compound; space group; case; method; result
monoclinic BaBiO3; C2/m, #12; strained +4.5% in shear between [010] and [001]; DFT (PBEsol); "mean nearest-neighbour distance 2.271 Å; smallest first-neighbour distance of bismuth 2.120 Å; first-shell Bi bond distance (max.) 2.306 Å"
Cs2SnBr3I3; Fmm2, #42; strained +3% in shear between [001] and [010]; DFT (PBEsol); "mean nearest-neighbour distance 2.995 Å; smallest first-neighbour distance of iodine 2.847 Å; first-shell I bond distance (max.) 2.857 Å"
LaScGa2O6; P4/mmm, #123; using the LaYGa2O6 cell parameters; DFT (PBE); "mean nearest-neighbour distance 2.083 Å; average nearest-neighbor distance at the 12-coordinate Sc site 2.703 Å"
Mg2PBr; P-6m2, #187; strained +1.5% in shear between [1-100] and [11-20]; DFT (PBEsol); "mean nearest-neighbour distance 2.641 Å; smallest first-neighbour distance of magnesium 2.638 Å; first-shell Mg bond distance (max.) 2.665 Å"
ZnSnF6; Pm, #6; -4.5% biaxial strain in (100), no Poisson relaxation; DFT (PBE); "mean nearest-neighbour distance 1.937 Å; smallest first-neighbour distance of zinc 1.837 Å; first-shell Zn bond distance (max.) 2.070 Å"
Ga6AlN3As4; R3m, #160; +2% biaxial strain in (0001), no Poisson relaxation; DFT (PBEsol); "mean nearest-neighbour distance 2.175 Å; smallest first-neighbour distance of nitrogen 1.929 Å; first-shell N bond distance (max.) 2.222 Å"
Ca2HfVO6; P4/mmm, #123; using the Ca2TiVO6 cell parameters; DFT (PBEsol); "mean nearest-neighbour distance 2.009 Å; average nearest-neighbor distance at the 6-coordinate Hf site 1.932 Å"
YTl3; Pm-3m; on the lattice of YIn3; DFT (PBEsol); "mean nearest-neighbour distance 3.229 Å; average nearest-neighbor distance at the 12-coordinate Tl site 3.229 Å"